According to r²SCAN, RbAuAl2Te4 in C2/c has a computed band gap of 1.9 eV.

At the r²SCAN level, Lu4Sc4OsIr7 in No. 215 shows a resistivity at 300 K of a square wire 8 nm wide in r2SCAN of 27.4 μΩ cm.

According to GGA-PBEsol, the (310) surface of Ti3Cu in Pm-3n has a surface energy of 2.3 J/m2.

According to r²SCAN+rVV10, the Pr4BiPdSe3(122) surface in No. 38 has a surface energy of 0.9 J/m2.

According to HSE, CaFeSn(PO4)3 in No. 161 has a free path beyond which half of the heat is carried at 300 K by the Boltzmann equation in HSE06 of 27.8 nm and a share of the heat-carrying phonons' scattering that is by four-phonon collisions at 300 K by the Boltzmann equation in HSE06 of 26.1 %.

At the r²SCAN level, the Co7Pt6(01-15) surface in No. 166 shows a work function of 4.7 eV.

At the r²SCAN, from the optical spectrum level, Li3Al in No. 221 shows a plasma energy of the free electrons of 7.19 eV.

According to r²SCANh, Cu2AuTaTe4 in No. 111 has a formation energy of -0.4 eV/atom.

According to r²SCAN+rVV10, ordered Cd0.5Zn0.5As2 in No. 76 has a bulk modulus of 58 GPa.

At the r²SCAN+U level, CoTiTa2O8 in C2/m shows a bulk modulus of 211 GPa.

At the r²SCAN+U, with HSE06's ε∞ level, La2NiTiO6 in No. 11 shows a highest vibration at Γ, with the longitudinal shift of 722 cm⁻¹.

According to r²SCAN+rVV10, TlSbSeS in No. 2 has a bulk modulus of 23 GPa.

According to linear response in r²SCAN, CsTa6S8 in No. 174 has an electron-phonon coupling λ in r2SCAN of 0.51.

At the r²SCAN+rVV10 level, ScHf3S6 in C2/m shows a formation energy of -1.9 eV/atom.

At the Boltzmann equation in the hybrid HSE06 level, molybdenum(III) oxide (Mo2O3) in No. 60 (temperature: 300) shows a mean width of the phonons, as a share of their frequency, in HSE06 at 300 K of 1.0 % and a share of the lattice thermal conductivity that is tunnelling between modes at 300 K by the Boltzmann equation in HSE06 of 3.30 %.

According to r²SCAN, intrinsic part, bands filled at 300 K, Ta2IrC in No. 166 has a spin Hall conductivity in r2SCAN with the spin along its own flow of 43 ħ/e S/cm and a spin Hall conductivity in r2SCAN of -43 ħ/e S/cm.